Simulation summary

tetragonal SrAl4 (space group I4/mmm) by PBE+D3(BJ) => theoretical band gap 0.00 eV